Simulation summary

| formula | case | method | remark | result |
|---|---|---|---|---|
| near-interface O vacancy with added NH, for a-SiO₂ on a-InGaZnO₄ | 1.3 Å into the a-InGaZnO₄ from interface 1 | HSE06 | one site in one model | total spin moment in charge state 0 0.00 Bohr magnetons |
| amorphous In-Zn-O (In:Zn = 1:1) containing one interstitial O₂ molecule | adjacent to a void, where the charge 0 state is a triplet O₂ molecule with no metal bound to either O | HSE06 | a learned potential made the glass; not checked against measurements, and a related check on crystals missed; one site in one model | (0/2−) defect level below the bottom of the conduction band 0.22 eV; (0/−) defect level below the bottom of the conduction band 0.46 eV; (−/2−) defect level below the bottom of the conduction band -0.02 eV |
| the gas-phase reaction SiH3(OCH2CF3) → SiH2 + CF3CH2OH | - | ωB97M(2)//PBE0-D3(BJ) | not checked against measurements | ΔH^‡(298 K), single step 326.0 kJ mol⁻¹ |
| non-crystalline SiO₂ with 4.1 surface OH groups per square nanometer | reaction O-H* + HfCl4 → O-HfCl3* + HCl at a full inhibitor layer of tris(dimethylamino)(methyl)silane (bound by SiMe(NMe2)3 + H* → SiC5H15N2* + C2H7N; 1.4 per nm²), less one molecule per cell,, at a gas pressure of 10 Pa, in a 1.45 nm² simulation cell | transition-state theory on optB88-vdW//r2SCAN+rVV10 | not checked against measurements; one patch of a glass that a learned potential made; the slab has a lower form; with estimated vibrations | log10(net TOF / s⁻¹) at 150 °C, without competing reactions 4.1; log10(net TOF / s⁻¹) at 250 °C, without competing reactions 4.1; log10(net TOF / s⁻¹) at 350 °C, without competing reactions 4.1 |
| monoclinic (P21/c) Hf0.5Zr0.5O2 with Ge on 6.25% of the cation sites | clamped to the polar phase's (001) plane at -2% biaxial strain, in its own lowest orientation, one quasi-random Hf15Zr15Ge2O64 cell | r2SCAN+rVV10 | - | effective coordination number around Ge 5.7; mean bond length around Ge 1.920 Å; effective coordination number around Hf 6.6; mean bond length around Hf 2.111 Å; effective coordination number around Zr 6.5; mean bond length around Zr 2.118 Å |
| 2H-AlN | substitutional C on the Al site, direction-averaged, q = +1, n_def = 1e20 cm⁻³, carrier-phonon scattering not included | r2SCAN + T-matrix and Boltzmann transport | this method missed its lab check on dopants that give free carriers | phonon thermal conductivity at 300 K with the defect's mass mismatch but unchanged force constants 300 W m-1 K-1 |
| amorphous indium gallium zinc oxide with an atomic ratio of In:Ga:Zn = 1:1:4 | O atom (bonded to 2 Ga and 1 Zn; 3.71 Å from the defect) at an O vacancy (charge +2; the missing O was bonded to 2 In, 1 Ga and 1 Zn; nearest metals In at 1.9 Å, Zn at 2.0 Å, Ga at 2.4 Å, In at 2.6 Å and Zn at 3.2 Å) | LAK on r2SCAN geometries | such values missed their lab check; a learned potential made the glass | ¹⁷O quadrupole coupling C_Q (eQV_zz/h) 4.44 MHz |
| HfO2/SiO2 on Si(001) (model 2) | O atom (bonded to 1 Si at 1.60 Å and 1 Hf at 1.96 Å with an angle of 146°; 0.7 Å into the amorphous HfO2 from the SiO2/HfO2 interface nearest the channel's lower face) in a stack | HSE06 ΔSCF | atoms' shifts narrowly missed their lab check; one small model of the interface; includes this model's interface dipole | ΔBE(O 1s) vs. the interior mean of the a-SiO₂ on the channel's top surface -1.92 eV |